{"compound": "CuAlO₂", "space_group": "I-42d", "method": "r2SCAN meta-GGA", "volumetric mass density [g/cm^3]": 4.66, "energy above the lowest-energy combination of other phases [meV/atom]": 205, "cohesive energy [eV per atom]": 5.37, "density of states at the Fermi level [per eV per atom]": 0.03, "experiment": "CuAlO2 (rhombohedral, R-3m): density = 5.104 g/cm³ (X-ray)"}
{"compound": "CoPdAs₄", "space_group": "P2₁/c", "method": "r2SCAN meta-GGA", "volumetric mass density [g/cm^3]": 7.65, "energy above the lowest-energy combination of other phases [meV/atom]": 63, "cohesive energy [eV per atom]": 3.62, "density of states at the Fermi level [per eV per atom]": 0.43}
{"compound": "Y₂HfO₅", "space_group": "Pnma", "method": "r2SCAN meta-GGA", "volumetric mass density [g/cm^3]": 7.75, "energy above the lowest-energy combination of other phases [meV/atom]": 31, "cohesive energy [eV per atom]": 7.44}
{"compound": "ZrZnAl₂", "space_group": "P4/mmm", "method": "r2SCAN meta-GGA", "volumetric mass density [g/cm^3]": 5.23, "energy above the lowest-energy combination of other phases [meV/atom]": -15, "cohesive energy [eV per atom]": 4.10, "density of states at the Fermi level [per eV per atom]": 0.23}
{"compound": "Cs₂ScInF₆", "space_group": "Fm-3m", "method": "r²SCAN+rVV10", "volumetric mass density [g/cm^3]": 4.54, "energy above the lowest-energy combination of other phases [meV/atom]": 54, "cohesive energy [eV per atom]": 4.69}
{"compound": "Ca₂SnSe₄", "space_group": "Cmmm", "method": "r²SCAN+rVV10", "volumetric mass density [g/cm^3]": 4.33, "energy above the lowest-energy combination of other phases [meV/atom]": 51, "cohesive energy [eV per atom]": 4.15}
{"compound": "NiAs-type ScTe", "method": "r2SCAN meta-GGA", "volumetric mass density [g/cm^3]": 5.58, "energy above the lowest-energy combination of other phases [meV/atom]": -12, "cohesive energy [eV per atom]": 4.49, "density of states at the Fermi level [per eV per atom]": 0.69, "experiment": "density = 5.65 g/cm³ (hexagonal, 298 K)"}
{"compound": "Y₆CdIn₅", "space_group": "Immm", "method": "r2SCAN meta-GGA", "volumetric mass density [g/cm^3]": 6.40, "energy above the lowest-energy combination of other phases [meV/atom]": 11, "cohesive energy [eV per atom]": 3.73, "density of states at the Fermi level [per eV per atom]": 0.49}
{"compound": "Li2BaMg2Ge2", "space_group": "R-3m", "method": "rev-vdW-DF2", "volumetric mass density [g/cm^3]": 3.62, "energy above the lowest-energy combination of other phases [meV/atom]": -2, "density of states at the Fermi level [per eV per atom]": 0.12}
{"compound": "LaPd3In6", "space_group": "Pmmn", "method": "r2SCAN meta-GGA", "volumetric mass density [g/cm^3]": 8.62, "energy above the lowest-energy combination of other phases [meV/atom]": 8, "cohesive energy [eV per atom]": 3.69, "density of states at the Fermi level [per eV per atom]": 0.35}
{"compound": "ordered Hf₀.₅Zr₀.₅C", "space_group": "P4/mmm", "method": "r²SCAN+rVV10", "volumetric mass density [g/cm^3]": 9.60, "energy above the lowest-energy combination of other phases [meV/atom]": 5, "cohesive energy [eV per atom]": 8.09, "density of states at the Fermi level [per eV per atom]": 0.12}
{"compound": "Zr₂GeN", "space_group": "P6₃/mmc", "method": "r2SCAN meta-GGA", "volumetric mass density [g/cm^3]": 7.04, "energy above the lowest-energy combination of other phases [meV/atom]": 138, "cohesive energy [eV per atom]": 6.29, "density of states at the Fermi level [per eV per atom]": 0.39}
{"compound": "ScIn(BO₃)₂", "space_group": "R-3", "method": "r2SCAN meta-GGA", "volumetric mass density [g/cm^3]": 4.49, "energy above the lowest-energy combination of other phases [meV/atom]": -3, "cohesive energy [eV per atom]": 6.37}
{"compound": "Mg3Se2S", "space_group": "Cc", "method": "r²SCAN+rVV10", "volumetric mass density [g/cm^3]": 2.93, "energy above the lowest-energy combination of other phases [meV/atom]": 39, "cohesive energy [eV per atom]": 3.83}
{"compound": "ordered Mg₀.₂Zn₀.₈Te", "space_group": "P3m1", "method": "r2SCAN meta-GGA", "volumetric mass density [g/cm^3]": 5.19, "energy above the lowest-energy combination of other phases [meV/atom]": 17, "cohesive energy [eV per atom]": 2.54}
{"compound": "Y₄InTe₃", "space_group": "Cmmm", "method": "r²SCAN+rVV10", "volumetric mass density [g/cm^3]": 6.03, "energy above the lowest-energy combination of other phases [meV/atom]": 19, "cohesive energy [eV per atom]": 4.79, "density of states at the Fermi level [per eV per atom]": 0.39}
{"compound": "pyrochlore Gd₂Ru₂O₇", "method": "r2SCAN meta-GGA", "volumetric mass density [g/cm^3]": 7.79, "energy above the lowest-energy combination of other phases [meV/atom]": -14, "cohesive energy [eV per atom]": 6.08}
{"compound": "CdZnGe2P4", "space_group": "I-4", "method": "r²SCAN+rVV10", "volumetric mass density [g/cm^3]": 4.43, "energy above the lowest-energy combination of other phases [meV/atom]": 12, "cohesive energy [eV per atom]": 3.38}
{"compound": "YNbN₂", "space_group": "P6₃/mmc", "method": "r2SCAN meta-GGA", "volumetric mass density [g/cm^3]": 7.15, "energy above the lowest-energy combination of other phases [meV/atom]": 2, "cohesive energy [eV per atom]": 6.67}
{"compound": "NiRu2Al3", "space_group": "Cmmm", "method": "r2SCAN meta-GGA", "volumetric mass density [g/cm^3]": 7.41, "energy above the lowest-energy combination of other phases [meV/atom]": -17, "cohesive energy [eV per atom]": 5.45, "density of states at the Fermi level [per eV per atom]": 0.22}
{"compound": "CuHg₂AlTe₄", "space_group": "I-4", "method": "r2SCAN meta-GGA", "volumetric mass density [g/cm^3]": 6.68, "energy above the lowest-energy combination of other phases [meV/atom]": -2, "cohesive energy [eV per atom]": 2.50}
{"compound": "Mg₃Ir", "space_group": "P6₃/mmc", "method": "r2SCAN meta-GGA", "volumetric mass density [g/cm^3]": 6.01, "energy above the lowest-energy combination of other phases [meV/atom]": 16, "cohesive energy [eV per atom]": 3.40, "density of states at the Fermi level [per eV per atom]": 0.35}
{"compound": "KCa₂LaF₈", "space_group": "I4/mmm", "method": "r2SCAN meta-GGA", "volumetric mass density [g/cm^3]": 3.77, "energy above the lowest-energy combination of other phases [meV/atom]": 39, "cohesive energy [eV per atom]": 5.43}
{"compound": "ScInS₃", "space_group": "I4₁/amd", "method": "r2SCAN meta-GGA", "volumetric mass density [g/cm^3]": 3.63, "energy above the lowest-energy combination of other phases [meV/atom]": 28, "cohesive energy [eV per atom]": 4.50}
{"compound": "NaSbTe₂", "space_group": "R-3m", "method": "r²SCAN+rVV10", "volumetric mass density [g/cm^3]": 5.36, "energy above the lowest-energy combination of other phases [meV/atom]": -30, "cohesive energy [eV per atom]": 2.77, "experiment": "NaSbTe2 (cubic, Fm-3m): density = 5.24 g/cm³ (X-ray density, metastable, quenched)"}
{"compound": "Rb2GeSe3", "space_group": "C2/m", "method": "r²SCAN+rVV10", "volumetric mass density [g/cm^3]": 3.95, "energy above the lowest-energy combination of other phases [meV/atom]": -26, "cohesive energy [eV per atom]": 3.32}
{"compound": "NiVTe₂", "space_group": "Pmna", "method": "r2SCAN meta-GGA", "volumetric mass density [g/cm^3]": 6.57, "energy above the lowest-energy combination of other phases [meV/atom]": 14, "cohesive energy [eV per atom]": 3.88, "density of states at the Fermi level [per eV per atom]": 0.18}
{"compound": "Mn2V3O8", "space_group": "C2/m", "method": "r²SCAN+rVV10", "volumetric mass density [g/cm^3]": 4.73, "energy above the lowest-energy combination of other phases [meV/atom]": 34, "cohesive energy [eV per atom]": 5.90}
{"compound": "Tb2Ti2O5S2", "space_group": "I4/mmm", "method": "r²SCAN+rVV10", "volumetric mass density [g/cm^3]": 5.70, "energy above the lowest-energy combination of other phases [meV/atom]": -36}
{"compound": "Li₂SrAl₂Ge₂", "space_group": "R-3m", "method": "r2SCAN meta-GGA", "volumetric mass density [g/cm^3]": 3.64, "energy above the lowest-energy combination of other phases [meV/atom]": -16, "cohesive energy [eV per atom]": 3.31, "density of states at the Fermi level [per eV per atom]": 0.12}
{"compound": "pyrite-type CdS₂", "method": "r²SCAN+rVV10", "volumetric mass density [g/cm^3]": 4.66, "energy above the lowest-energy combination of other phases [meV/atom]": 20, "cohesive energy [eV per atom]": 3.00}
{"compound": "Fe₂Al₁₃", "space_group": "P-1", "method": "r2SCAN meta-GGA", "volumetric mass density [g/cm^3]": 3.44, "energy above the lowest-energy combination of other phases [meV/atom]": 80, "cohesive energy [eV per atom]": 3.78, "density of states at the Fermi level [per eV per atom]": 0.37}